Simulation summary

| formula | symmetry | system | method | remark | formation energy E<sub>f</sub> [eV] |
|---|---|---|---|---|---|
| Al<sub>2</sub>Zn<sub>2</sub>Y | I4/mmm, tetragonal | Ne<sub>i</sub><sup>×</sup> defect, relative to the pure elements, supercell of 25 atoms | PET-OMat-S (machine-learned potential) | - | 3.04 |
| tetragonal LiCaUF8 | I-4 | neutral He_i, 33 atoms per supercell, pure elements as reference | DFT (r2SCAN) | doubtful: it includes the strain energy of another functional's geometry | 0.43 |
| GaZn<sub>3</sub>Ag<sub>12</sub> | P4/mmm, tetragonal | V<sub>Ag</sub><sup>×</sup> defect (site 5 of 5), relative to the pure elements, supercell of 32 atoms | hybrid DFT (HSE06) | doubtful: it includes the strain energy of another functional's geometry | 0.52 |
| ZnHgCd<sub>2</sub>Se<sub>4</sub> | P-4m2, tetragonal | V<sub>Cd</sub><sup>×</sup> defect, relative to the pure elements, supercell of 32 atoms | hybrid DFT (HSE06) | doubtful: it includes the strain energy of another functional's geometry | 4.10 |
| Ga<sub>2</sub>O<sub>3</sub> | R3m, rhombohedral | V<sub>O</sub><sup>×</sup> defect (site 3 of 3), 35-site supercell, μ_Ga at the Ga-rich limit | DFT (r2SCAN) | - | 2.11 |
| Pt<sub>2</sub>GeSi<sub>2</sub> | P-1, triclinic | V<sub>Si</sub><sup>×</sup> defect (4-fold site), relative to the pure elements, supercell of 30 atoms | DFT (PBEsol) | - | 2.15 |
| AgPt<sub>2</sub>Y<sub>5</sub> | I4/mcm, tetragonal | Y<sub>Ag</sub><sup>×</sup> defect, relative to the pure elements, supercell of 32 atoms | DFT (r2SCAN) | - | 1.69 |
| Rh<sub>2</sub>Ba<sub>3</sub>O<sub>7</sub> | I4/mmm, tetragonal | V<sub>Rh</sub><sup>×</sup> defect, relative to the pure elements, supercell of 24 atoms | SevenNet-0 (machine-learned potential) | - | 2.93 |
| Zn<sub>3</sub>AgRh<sub>2</sub> | P4/mmm, tetragonal | V<sub>Rh</sub><sup>×</sup> defect, relative to the pure elements, supercell of 24 atoms | DFT (r2SCAN) | - | 1.15 |
| Zn7Al | C2/m | neutral H interstitial, 32-atom cell, Al-rich | PET-OMAD-S (machine-learned potential) | - | 0.81 |
| Sn3Ge7 | Imm2 | neutral Sn vacancy (site 3 of 3), 30-atom cell, Sn-rich | DFT (LDA) | - | 2.53 |
| Sn<sub>4</sub>Zn<sub>3</sub>CaSr<sub>2</sub> | P-4m2, tetragonal | Zn<sub>Sn</sub><sup>×</sup> defect (site 2 of 3), relative to the pure elements, supercell of 30 atoms | DFT (r2SCAN) | - | 0.29 |